Computed values

ordered Hf0.5Ti0.5O2 in I41md, +1.2% uniaxial deformation along [001]
functional: DD-PBE0+SOC
theoretical smallest direct gap: 4.239 eV

Zr3NbSi4 in Pm
functional: r2SCAN meta-GGA
electron-phonon coupling constant λ: 0.371
electrons' mean free path at 300 K: 6.576 nm

ordered In0.5Ga0.5 in Fd-3m
functional: DFT (PBEsol)
density of states within about 0.2 eV of the Fermi level: 0.455 states/eV per atom

HfMoGe in Pnma, +1% biaxial strain in the (010) plane, other dimensions held
functional: SevenNet-0 (machine-learned potential)
lowest optical phonon at the zone centre (negative if imaginary): 54.77 cm⁻¹